With r²SCAN, we obtain for K3Mo2O7Br (P6_3/mmc) (remark: without LO-TO splitting) a top optical phonon of 975 cm-1.